Simulation summary

[B3LYP-D4/C-PCM] the fifth intermediate in the aqueous cleavage of the Si-N bond of SiH(NH2)2-NHSiH3 (a cluster model of hydrogen-rich nitride or polysilazane) by water (helped by H3PO4), 3 further explicit waters, etchant at 1 mol/L, associative path; at this point: adduct: Si-N distance (bond to the leaving group) = 1.748 Å, Si-O distance (new bond) = 1.649 Å, angle between the new bond and the bond to the leaving group = 119 degrees
[ωB97X-D3(BJ)] gas-phase reaction Si(CH3)3(NHSi(CH3)3) + Si(OH)(OSiH3)3 → Si(OH)(CH3)3 + Si(CH3)3(NHSi(OSiH3)3), second reactant: a molecular model of a lone silanol; surface modeled: silica: Si-N distance (reacting bond in the first reactant) = 1.73 Å, Si-N Mayer bond order (reacting bond in the first reactant) = 1.08, Hirshfeld charge on the Si at the reaction site in the first reactant = 0.42 e, Si-O distance (reacting bond in the second reactant) = 1.63 Å, Si-O Mayer bond order (reacting bond in the second reactant) = 1.34, Hirshfeld charge on the Si at the reaction site in the second reactant = 0.61 e
[B3LYP-D4/C-PCM] first saddle point along the path for aqueous-phase Si–N cleavage by NH2O⁻ in a Si(NH2)3–NH2 cluster representing silicon nitride, 3 further explicit waters, etchant at 1 mol/L, associative path; at this point: Si-O forms: Si-N distance (bond to the leaving group) = 1.729 Å, magnitude of the imaginary frequency = 68 cm-1, Si-O distance (forming bond) = 2.551 Å, angle between the forming bond and the bond to the leaving group = 79 degrees
[B3LYP-D4/C-PCM] TS1 for cleavage of the Si–N bond of Si(NHSiH3)2F–NHSiH3 (silicon nitride cluster model) by aqueous NH3, 3 further explicit waters, etchant at 1 mol/L, associative path; at this point: Si-O forms and H transfer: Si-N distance (bond to the leaving group) = 1.734 Å, magnitude of the imaginary frequency = 113 cm-1, Si-O distance (forming bond) = 2.277 Å, angle between the forming bond and the bond to the leaving group = 84 degrees
[B3LYP-D4/C-PCM] third intermediate in the aqueous cleavage of the Si-N bond of Si(NH2)3-NH2 (a cluster model of silicon nitride) by H3PO4 with H3O⁺, 3 further explicit waters, etchant at 1 mol/L, its parts already together, associative path; at this point: adduct: Si-N distance (bond to the leaving group) = 1.956 Å, Si-O distance (new bond) = 1.646 Å, angle between the new bond and the bond to the leaving group = 87 degrees
[B3LYP-D4/C-PCM] third intermediate in the aqueous cleavage of the Si-N bond of SiF3-N(SiH3)2 (a cluster model of silicon nitride) by water (helped by HF), 3 further explicit waters, etchant at 1 mol/L, associative path; at this point: adduct (remark: a structure keeps a stray imaginary mode): Si-N distance (bond to the leaving group) = 2.004 Å, Si-O distance (new bond) = 1.830 Å, angle between the new bond and the bond to the leaving group = 87 degrees
[B3LYP-D4/C-PCM] the third transition state in the aqueous cleavage of the Si-N bond of SiF3-NHSiH3 (a cluster model of silicon nitride) by NH2OH (by its O), 3 further explicit waters, etchant at 1 mol/L, associative path; at this point: Si-O forms: Si-N distance (bond to the leaving group) = 1.748 Å, magnitude of the imaginary frequency = 92 cm-1, Si-O distance (forming bond) = 2.437 Å, angle between the forming bond and the bond to the leaving group = 83 degrees
[B3LYP-D4/C-PCM] sixth transition state in the aqueous cleavage of the Si-N bond of Si(NH2)3-NH2 (a cluster model of silicon nitride) by water (helped by H2PO4⁻), 3 further explicit waters, etchant at 1 mol/L, associative path; at this point: Si-O breaks and H transfer: Si-N distance (bond to the leaving group) = 1.973 Å, magnitude of the imaginary frequency = 101 cm-1
[B3LYP-D4/C-PCM] the second transition state in the aqueous cleavage of the Si-N bond of Si(NH2)3-NHSiH3 (a cluster model of silicon nitride) by HF2⁻ with NH4⁺, 3 further explicit waters, etchant at 1 mol/L, its parts already together, associative path; at this point: H transfer: Si-N distance (bond to the leaving group) = 1.818 Å, magnitude of the imaginary frequency = 1015 cm-1
[B3LYP-D4/C-PCM] the third transition state in the aqueous cleavage of the Si-N bond of Si(NH2)F2-N(SiH3)2 (a cluster model of silicon nitride) by F⁻, 3 further explicit waters, etchant at 1 mol/L, associative path; at this point: H transfer: Si-N distance (bond to the leaving group) = 1.963 Å, magnitude of the imaginary frequency = 426 cm-1
[B3LYP-D4/C-PCM] third intermediate in the aqueous cleavage of the Si-N bond of Si(NH2)2F-NHSiH3 (a cluster model of silicon nitride) by water, 1 further explicit water, in pure water, associative path; at this point: adduct: Si-N distance (bond to the leaving group) = 2.030 Å, Si-O distance (new bond) = 1.589 Å, angle between the new bond and the bond to the leaving group = 92 degrees
[B3LYP-D4/C-PCM] third intermediate in the aqueous cleavage of the Si-N bond of SiF3-NHSiH3 (a cluster model of silicon nitride) by H2PO4⁻, 3 further explicit waters, etchant at 1 mol/L, associative path; at this point: adduct: Si-N distance (bond to the leaving group) = 1.956 Å
[B3LYP-D4/C-PCM] second transition state in the aqueous cleavage of the Si-N bond of Si(OH)2-NH in the ring Si(OH)2NH(SiH2NH) (a cluster model of silicon nitride) by F⁻, 3 further explicit waters, etchant at 1 mol/L, associative path; at this point: Si-N breaks and 2 H transfers: Si-N distance (bond to the leaving group) = 1.977 Å, magnitude of the imaginary frequency = 1011 cm-1
[B3LYP-D4/C-PCM] the fourth intermediate in the aqueous cleavage of the Si-N bond of Si(NH2)2(OH)-NHSiH3 (a cluster model of silicon nitride) by two HF, 3 further explicit waters, etchant at 1 mol/L, its parts already together, associative path; at this point: adduct: Si-N distance (bond to the leaving group) = 1.972 Å
[B3LYP-D4/C-PCM] first intermediate in the aqueous cleavage of the Si-N bond of Si(NH2)2(OH)-NHSiH3 (a cluster model of silicon nitride) by F⁻, 3 further explicit waters, etchant at 1 mol/L, associative path; at this point: adduct: Si-N distance (bond to the leaving group) = 1.755 Å, Si-F distance (new bond) = 1.783 Å, angle between the new bond and the bond to the leaving group = 88 degrees
[B3LYP-D4/C-PCM] second intermediate in the aqueous cleavage of the Si-N bond of Si(NH2)2F-NHSiH3 (a cluster model of silicon nitride) by acid hydrolysis with H3O⁺, 1 further explicit water, etchant at 1 mol/L, associative path; at this point: adduct: Si-N distance (bond to the leaving group) = 1.716 Å, Si-O distance (new bond) = 1.642 Å, angle between the new bond and the bond to the leaving group = 125 degrees